First-principles data

Task: estimate the r2SCAN+rVV10 result for Ba2CaIn2P4(001) in #12 (top layer Ba, then P) (remark: The ionisation energy lies outside the usual range, so it may be wrong).
Answer: outer atoms move out from slab middle (Ba) -0.46 Å

Q: What does r2SCAN meta-GGA give for Fe6Si(10-11) in #166 (top layer half a layer of Si, then Fe)?
A: The outer atoms move out from slab middle (Si) is -0.23 Å.

Task: estimate the r2SCAN meta-GGA result for the (101) surface of Ag2HgGeS4 in I-42m (ending in half a plane of Hg over S).
Answer: outer atoms move out from slab middle (Hg) -1.15 Å

Q: What does r2SCAN+U give for the (10-11) surface of CoTiO3 in R-3 (ending in O over Co)?
A: The outer atoms move out from slab middle (O) is -0.07 Å.